First-principles data

HSE06-D3(BJ) on r2SCAN+rVV10 geometries gives one Si guest atom on a free-standing graphene sheet with a one-ring, six-atom pore whose 6 pore-edge carbons each hold one F (remark: r2SCAN+rVV10 missed the one such barrier measured; partly strain, at r2SCAN+rVV10's lattice constant) an ETS for permeation (relative to the free atom) of -0.71 eV and an energy at the highest point of the path through the sheet, relative to an adatom on the pristine sheet of -0.18 eV.
r2SCAN+rVV10 gives one Si atom on suspended monolayer hexagonal BN with a tetravacancy of one B and its three bonded neighbours (remark: not checked against measurements; roughly relaxed, and needn't be a minimum or a saddle) an E − E_free atom with the atom fixed at the bottleneck of the widest channel of -0.01 eV.
rev-vdW-DF2 on r2SCAN+rVV10 geometries predicts that one V atom on free-standing monolayer 1H-MoSe2 with O in place of one Se of the upper face (remark: the same calculation in r2SCAN+rVV10 missed its lab check) has an energy at the penetration transition state, referenced to the free atom of -1.12 eV and an energy change from an adatom on the pristine sheet to the transition state for crossing the sheet of 1.04 eV.
r2SCAN+rVV10 predicts that one H atom on suspended monolayer hexagonal BN with a tetravacancy of one B and its three bonded neighbours (remark: not checked against measurements; roughly relaxed, and needn't be a minimum or a saddle) has an E − E_free atom with the atom fixed at the bottleneck of the widest channel of 0.19 eV.
RPBE on r2SCAN+rVV10 geometries predicts that Re adatom on free-standing O-doped 1H-WS2 monolayer (one upper-face S replaced by O) (remark: the same calculation in r2SCAN+rVV10 missed its lab check) has an energy at the penetration transition state, referenced to the free atom of 2.33 eV and an energy change from an adatom on the pristine sheet to the transition state for crossing the sheet of 2.77 eV.
r2SCAN+rVV10 gives one F atom on freestanding O-doped porous graphene (one C₆ ring removed, O substituting for the 6 rim atoms) (remark: not checked against measurements; roughly relaxed, and needn't be a minimum or a saddle) an E − E_free atom with the atom fixed at the bottleneck of the widest channel of -0.56 eV.
rev-vdW-DF2 on r2SCAN+rVV10 geometries gives one N atom on freestanding O-doped porous graphene (one C₆ ring removed, O substituting for the 6 rim atoms) (remark: r2SCAN+rVV10 missed the one such barrier measured; bonds of the sheet break open; partly strain, at r2SCAN+rVV10's lattice constant) an ETS for permeation (relative to the free atom) of -1.92 eV, a permeation transition-state energy relative to ½ N2 of 3.19 eV and an energy at the highest point of the path through the sheet, relative to an adatom on the pristine sheet of -1.14 eV.
rev-vdW-DF2 on r2SCAN+rVV10 geometries gives one Re atom on free-standing monolayer 1H-MoSe2 with one Se vacancy in the upper face (remark: the same calculation in r2SCAN+rVV10 missed its lab check; the top is a crossing of two electronic states) an energy at the penetration transition state, referenced to the free atom of -1.24 eV and an energy change from an adatom on the pristine sheet to the transition state for crossing the sheet of 0.16 eV.
HSE06-D3(BJ) on r2SCAN+rVV10 geometries predicts that one Br guest atom on a free-standing graphene sheet with a one-ring, six-atom pore whose 6 pore-edge carbons each hold one H (remark: r2SCAN+rVV10 missed the one such barrier measured; partly strain, at r2SCAN+rVV10's lattice constant) has an ETS for permeation (relative to the free atom) of 1.38 eV, a permeation transition-state energy relative to ½ Br2 of 2.53 eV and an energy at the highest point of the path through the sheet, relative to an adatom on the pristine sheet of 1.96 eV.
HSE06-D3(BJ) on r2SCAN+rVV10 geometries gives one F atom on free-standing monolayer h-BN with a single N vacancy (the relaxed defect's two sides differ, and one is called the upper) (remark: r2SCAN+rVV10 missed the one such barrier measured; partly strain, at r2SCAN+rVV10's lattice constant) an ETS for permeation (relative to the free atom) of -2.96 eV, a permeation transition-state energy relative to ½ F2 of -2.21 eV and an energy at the highest point of the path through the sheet, relative to an adatom on the pristine sheet of -1.88 eV.
RPBE-D3(0) on r2SCAN+rVV10 geometries predicts that one S atom on free-standing monolayer 1H-MoS2 with O in place of one S of the upper face (remark: r2SCAN+rVV10 missed the one such barrier measured; bonds of the sheet break open; the guest pulls one of the sheet's atoms from its place; changing places with one of the sheet's atoms may be far easier; partly strain, at r2SCAN+rVV10's lattice constant) has an ETS for permeation (relative to the free atom) of 3.07 eV and an energy at the highest point of the path through the sheet, relative to an adatom on the pristine sheet of 5.11 eV.
RPBE-D3(0) on r2SCAN+rVV10 geometries predicts that an isolated Br atom on free-standing pristine single-layer 1H-MoS2 (remark: r2SCAN+rVV10 missed the one such barrier measured; bonds of the sheet break open; new bonds form within the sheet; the top may be in a higher spin state; partly strain, at r2SCAN+rVV10's lattice constant) has an ETS for permeation (relative to the free atom) of 8.16 eV and a permeation transition-state energy relative to ½ Br2 of 9.28 eV.
HSE06+rVV10 on r2SCAN+rVV10 geometries gives 1H-MoTe2 monolayer, free-standing, with one top-side Te point vacancy and one Nb atom (remark: the same calculation in r2SCAN+rVV10 missed its lab check; the top is a crossing of two electronic states) an energy at the penetration transition state, referenced to the free atom of -2.99 eV and an energy change from an adatom on the pristine sheet to the transition state for crossing the sheet of -0.68 eV.
RPBE-D3(0) on r2SCAN+rVV10 geometries gives one F atom on free-standing monolayer 1H-WS2 with two S vacancies, one in each face and as close as they can be (remark: r2SCAN+rVV10 missed the one such barrier measured; bonds of the sheet break open; partly strain, at r2SCAN+rVV10's lattice constant) an ETS for permeation (relative to the free atom) of -0.44 eV, a permeation transition-state energy relative to ½ F2 of 0.54 eV and an energy at the highest point of the path through the sheet, relative to an adatom on the pristine sheet of 0.96 eV.